Calculations on the intermediate in the aqueous cleavage of the Si-O bond of Si(CH3)(OH)2-OSiH3 (a cluster model of a low-k organosilicate) by OH⁻ with N(CH3)4⁺ (3 further explicit waters, etchant at 1 mol/L, its parts already together, associative path; at this point: adduct) with B3LYP-D4/C-PCM yield a silicon–oxygen separation along the bond to the leaving group of 1.822 angstrom.